Calculated properties

Q: What does DFT (LDA) give for ordered Hf0.75Zr0.25 (P-6m2)?
A: The volume per atom is 21.1 Å3/atom.

Task: estimate the PET-MAD-S 1.6 (machine-learned potential) result for Ga2NiZr6 (P-62m) (at p = 2 GPa).
Answer: volume per atom 19.6 Å3/atom

Q: What does CHGNet 0.3.0 (machine-learned potential) give for PdNiPt8 (P4/m) (+1.6% biaxial strain parallel to (001))?
A: The volume per atom is 15.4 Å3/atom.

Task: estimate the TM result for AuTaTiC (R3m).
Answer: volume per atom 14.1 Å3/atom

Task: estimate the PET-OMat-S (machine-learned potential) result for MoIr5 (Cmmm) (at 8 GPa).
Answer: volume per atom 14.3 Å3/atom

Task: estimate the PET-OMat-S (machine-learned potential) result for Ga3Zn3Sb2AsS3 (Cm).
Answer: volume per atom 24.2 Å3/atom

Q: What does DFT-r2SCAN give for HgCd2S2Te (P3m1)?
A: The volume per atom is 28.6 Å3/atom.

Q: What does vdW-DF3-opt1 give for RuAgZn2 (P4/mmm)?
A: The volume per atom is 14.0 Å3/atom.

Task: estimate the PET-OMAD-S (machine-learned potential) result for Cd3PbTe4 (Cm).
Answer: volume per atom 34.3 Å3/atom

Task: estimate the rev-vdW-DF2 result for ordered LiTlS0.5Te1.5 (C2).
Answer: volume per atom 31.7 Å3/atom

Task: estimate the DFT-PBEsol result for Cu2Ga2STe3 (C2).
Answer: volume per atom 24.4 Å3/atom

Task: estimate the PET-OMat-S (machine-learned potential) result for Bi3AgS6 (P-1) (ε_[010] = +0.8%, uniaxial).
Answer: volume per atom 25.4 Å3/atom

Task: estimate the DFT-PBEsol result for ordered BeZnS0.5Te1.5 (Pm).
Answer: volume per atom 22.7 Å3/atom

Q: What does r²SCAN+rVV10 give for ZrSSe (P3m1) (+3% biaxial strain parallel to (0001))?
A: The volume per atom is 25.3 Å3/atom.

Task: estimate the DFT-r2SCAN result for AlSc2Y2N5 (R-3m).
Answer: volume per atom 12.0 Å3/atom

Task: estimate the DFT-PBEsol result for IrNiCu2Al4 (Pmmm).
Answer: volume per atom 12.8 Å3/atom